compound & system & functional & remark & elastic constant C44 [GPa] & elastic constant C55 [GPa] & elastic constant C66 [GPa] \\
\hline
Y,Ta-codoped polar orthorhombic Hf$_{0.5}$Zr$_{0.5}$O$_2$ (Pca2₁) with 6.25% Y and 6.25% Ta on the cation sites & (001) film at 0% biaxial strain, one quasi-random Hf14Zr14Y2Ta2O64 cell, single domain, axis 1 the long one and 3 along the polarization as counted from fluorite & DFT-LDA & not checked against measurements & 89 & 94 & 134 \\
polar orthorhombic (Pca21) Hf0.5Zr0.5O2 with La on 18.8% of the cation sites and compensating vacancies on 4.69% of the O sites & stress-free, one quasi-random Hf13Zr13La6O61 cell, single domain, axis 1 the long one and 3 along the polarization as counted from fluorite & r2SCAN+rVV10 & not checked against measurements; the polar phase is strongly distorted & 73 & 57 & 81 \\
HfO$_2$ (polar orthorhombic Pca2₁) doped with Y on 6.25% of the cation sublattice and charge-balanced by vacancies on 1.56% of O sites & (001) film at -1% biaxial strain, one quasi-random Hf30Y2O63 cell, single domain, axis 1 the long one and 3 along the polarization as counted from fluorite & r2SCAN meta-GGA & not checked against measurements & 92 & 88 & 130 \\
Ga,Ta-codoped polar orthorhombic Hf$_{0.5}$Zr$_{0.5}$O$_2$ (Pca2₁) with 12.5% Ga and 12.5% Ta on the cation sites & stress-free, one quasi-random Hf12Zr12Ga4Ta4O64 cell, single domain, axis 1 the long one and 3 along the polarization as counted from fluorite & DFT-LDA & not checked against measurements & 75 & 77 & 112 \\